one Na atom on free-standing graphene with a single C vacancy under 2% biaxial tensile strain | HSE06+rVV10 on r2SCAN+rVV10 geometries (remark: not checked against measurements; the saddle is unconfirmed; assumes that the spin changes freely) | through-plane migration barrier across the sheet from the landing site: 5.07 eV